With GGA-PBEsol, we obtain for diffusion of the interstitial H along the coincidence interface of NiAl(110) with Si-terminated 3C-SiC(111) (matched at 10:14 surface cells, rotated by 10.9°, SiC strained by 1.4% and -0.6%) (remark: the same calculation in r2SCAN missed its lab check; an idealized interface) an E_segr vs the same defect in bulk NiAl (<0 = bound) of -0.59 eV. Calculations on diffusion of the pair of substitutional Si and a vacancy on Ni sites along the Σ7 (321)[-111] symmetric tilt grain boundary in CsCl-type NiAl with r²SCAN (remark: not checked against measurements; the defect's lowest form includes an antisite, and might come apart) yield an E_segr vs the same defect in bulk NiAl (<0 = bound) of -1.19 eV. Calculations on diffusion of the interstitial O along the coincidence interface of NiAl(110) with Ru(0001) (matched at 8:15 surface cells, rotated by 30°, Ru strained by -0.2% and -2.2%) with GGA-PBEsol (remark: the same calculation in r2SCAN missed its lab check; an idealized interface) yield an E_segr vs the same defect in bulk NiAl (<0 = bound) of -0.68 eV.